## ordered Ba0.25Ca0.75Pd2 (space group #156), neutral Ca antisite on the Pd site (Ca_{Pd}) (site 1 of 4), 36-atom cell
r2SCAN meta-GGA results
density of states within about 0.4 eV of the Fermi energy: 0.358 states/eV per atom

## YAu4 (space group C2/m), Cd substituting for Au, 1 in 24
OFR2 results
density of states within about 0.4 eV of the Fermi energy: 0.264 states/eV per atom

## Ag2AlMo12Pt (space group #10), neutral Mo antisite on the Ag site (Mo_{Ag}) (site 2 of 2), 32-atom cell
r2SCAN meta-GGA results
density of states within about 0.4 eV of the Fermi energy: 0.748 states/eV per atom

## CoRh (space group #156), Rh-site Ag (Ag_{Rh}) (site 5 of 7), 4.76% Ag
DFT (PBEsol) results
density of states within about 0.4 eV of the Fermi energy: 1.266 states/eV per atom
spin polarisation near the Fermi level: -14.26 %
cell spin magnetic moment: 40.83 μB
highest spin moment of any atom: 1.893 μB